Simulation summary

Calculations on Mn on Ga's site next to interstitial F in wurtzite GaN (P63mc) (charge +2, spin 1/2, about Cs symmetry, nucleus: Ga with 4 N at 1.93 to 2.04 Å, 3.24 Å from the atom with the most spin, mean of 2 alike) with DD-PBE0 on HSE06 geometries (remark: may be spin-contaminated) yield an e²qQ/h for ⁶⁹Ga of 27.1 MHz and a Voronoi atomic spin population ρ of 0.004 electrons.